Relaxed structures from a DFT study of Cu(dmap)2 adsorbed on Al-terminated θ-CuAl2(001)

They can include metastable forms and reference structures, such as a clean host or a free molecule. Learned potentials proposed many of the starting structures, and made any amorphous part.

A slab (Al80C10Cu31H24N2O2), relaxed in rev-vdW-DF2 with the first 60 atoms held:
149
Lattice="13.5152 0 0 0 13.5152 0 0 0 25" pbc="T T F"
Al 2.275 0.068 6
Al 5.474 0.428 6
Al 13.447 2.275 6
Al 3.131 2.635 6
Al 7.681 2.771 6
Al 10.88 3.131 6
Al 5.338 4.978 6
Al 8.537 5.338 6
Al 13.087 5.474 6
Al 2.771 5.834 6
Al 10.744 7.681 6
Al 0.428 8.041 6
Al 4.978 8.177 6
Al 8.177 8.537 6
Al 2.635 10.384 6
Al 5.834 10.744 6
Al 10.384 10.88 6
Al 0.068 11.24 6
Al 8.041 13.087 6
Al 11.24 13.447 6
Cu 0 0 7.218
Cu 9.461 1.352 7.218
Cu 5.406 2.703 7.218
Cu 1.352 4.055 7.218
Cu 10.812 5.406 7.218
Cu 6.758 6.758 7.218
Cu 2.703 8.109 7.218
Cu 12.164 9.461 7.218
Cu 8.109 10.812 7.218
Cu 4.055 12.164 7.218
Al 3.987 0.924 8.435
Al 7.186 1.284 8.435
Al 11.736 1.419 8.435
Al 1.419 1.779 8.435
Al 9.393 3.627 8.435
Al 12.591 3.987 8.435
Al 3.627 4.122 8.435
Al 6.826 4.482 8.435
Al 1.284 6.33 8.435
Al 4.482 6.69 8.435
Al 9.033 6.826 8.435
Al 12.232 7.186 8.435
Al 6.69 9.033 8.435
Al 9.889 9.393 8.435
Al 0.924 9.529 8.435
Al 4.122 9.889 8.435
Al 12.096 11.736 8.435
Al 1.779 12.096 8.435
Al 6.33 12.232 8.435
Al 9.529 12.591 8.435
Cu 0 0 9.653
Cu 9.461 1.352 9.653
Cu 5.406 2.703 9.653
Cu 1.352 4.055 9.653
Cu 10.812 5.406 9.653
Cu 6.758 6.758 9.653
Cu 2.703 8.109 9.653
Cu 12.164 9.461 9.653
Cu 8.109 10.812 9.653
Cu 4.055 12.164 9.653
Al 2.84 5.809 10.721
Al 2.283 0.081 10.794
Al 5.49 0.43 10.814
Al 13.395 2.279 10.77
Al 3.118 2.611 10.804
Al 7.688 2.776 10.814
Al 5.358 4.973 10.827
Al 8.514 5.299 10.81
Al 10.685 7.694 10.763
Al 0.433 7.999 10.823
Al 4.986 8.203 10.809
Al 8.166 8.53 10.826
Al 2.639 10.403 10.802
Al 5.83 10.736 10.819
Al 10.398 10.896 10.796
Al 0.101 11.237 10.778
Al 8.014 13.108 10.804
Al 11.239 13.457 10.82
Al 10.857 3.096 10.853
Al 13.109 5.45 10.852
Cu 13.482 0.002 12.122
Cu 5.379 2.706 12.116
Cu 1.327 4.026 12.117
Cu 10.798 5.319 12.085
Cu 6.755 6.756 12.129
Cu 2.698 8.134 12.12
Cu 12.186 9.403 12.132
Cu 8.093 10.797 12.119
Cu 4.08 12.175 12.113
Cu 9.476 1.349 12.168
Al 1.452 1.743 13.043
Al 12.269 7.118 12.963
Al 0.989 9.731 12.989
Al 12.059 11.692 13.02
Al 9.572 12.532 13.007
Al 3.947 0.932 13.093
Al 7.167 1.305 13.119
Al 12.55 3.664 13.064
Al 3.619 4.166 13.07
Al 6.893 4.448 13.054
Al 1.496 6.249 13.054
Al 4.463 6.658 13.071
Al 9.03 6.82 13.123
Al 6.639 9.034 13.107
Al 9.869 9.331 13.07
Al 4.166 9.899 13.091
Al 1.827 12.193 13.131
Al 6.367 12.318 13.075
Al 9.364 3.562 13.312
Al 11.657 1.128 13.424
O 0.128 6.725 14.257
Cu 10.982 5.489 14.436
O 9.77 3.679 15.076
H 0.534 8.47 15.306
H 9.281 1.71 15.398
C 0.23 7.418 15.517
H 11.789 8.292 15.526
H 13.454 13.245 15.601
N 11.66 0.861 15.672
H 0.166 1.5 15.675
H 11.263 12.302 15.817
C 9.762 2.551 15.942
H 11.883 2.917 15.95
H 2.312 7.011 15.88
H 9.822 13.33 15.941
C 13.079 0.66 16.051
C 12.352 7.571 16.145
H 9.754 7.594 16.181
C 10.879 13.246 16.225
C 11.2 2.131 16.302
N 11.483 6.371 16.274
H 1.245 5.708 16.441
C 1.341 6.799 16.355
H 12.933 4.894 16.736
C 10.185 6.824 16.836
H 7.906 3.163 16.858
H 9.494 5.972 16.879
H 12.487 8.028 17.148
H 13.174 0.605 17.151
C 8.911 2.847 17.173
C 12.072 5.384 17.201
H 10.965 13.24 17.328
H 11.322 2.02 17.399
H 11.317 4.625 17.432
H 1.356 7.238 17.364
H 8.816 1.953 17.809
H 9.351 3.654 17.781
H 10.327 7.24 17.853
H 12.387 5.872 18.143
